Formula & Theory & Remark & Result \\
\hline
VTc (100) (Pm-3m)/YP (100) (Fm-3m) interface & r2SCAN+rVV10 & - & work of separation W$_{sep}$ 2.81 J m⁻²; shortest interatomic distance across the interface 2.41 angstrom; work function difference (film minus the substrate) -0.0411 eV \\
PtCoO$_{2}$ (0001) (R-3m)/Y$_{2}$Si$_{2}$O$_{7}$ (010) (C2/m) interface & r2SCAN+rVV10 & - & shortest interatomic distance across the interface 2.08 angstrom; interface dipole 2.60 eV \\
ScPt (110) (Pm-3m)/LaGa$_{2}$ (0001) (P6/mmm) interface & r2SCAN+rVV10 & - & work of separation W$_{sep}$ 2.46 J m⁻²; shortest interatomic distance across the interface 2.51 angstrom; work function difference (film minus the substrate) -0.649 eV \\
ZrSe2 on InSe & r2SCAN+rVV10 with HSE06 band edges & this method failed a lab check: barrier for holes & band offset VBM(bottom layer) − VBM(top layer) -0.487 eV \\